Within DFT-r2SCAN, a v$_\text{Sn}$[0] center (next to 3 Au and 3 Cu) in AuCuIn$_{2}$Sn$_{4}$ [P3m1] (32-atom cell, chemical potentials of the pure elements) (remark: doubtful) is found to have a defect formation energy of 1.08 eV.

A v$_\text{Mo}$[0] center (next to 8 Ta) in Mo$_{3}$Ta$_{2}$Ti [P4/mmm] (24-atom cell, chemical potentials of the pure elements) was studied in DFT-r2SCAN, where its defect formation energy equals 3.27 eV.

Within DFT-HSE06, a Hf$_\text{Zr}$[0] center in HfO$_{8}$TiZr$_{2}$ [C2/m] (36-atom cell, chemical potentials of the pure elements) (remark: doubtful: two programs disagree under PBEsol) is found to have a defect formation energy of -0.18 eV.

Within N12, a Li$_\text{i}$[0] center in IrLiO$_{6}$Pb$_{2}$ [R3] (30-atom cell, chemical potentials of the pure elements) (remark: doubtful: it includes the strain energy of another functional's geometry) is found to have a defect formation energy of -2.00 eV.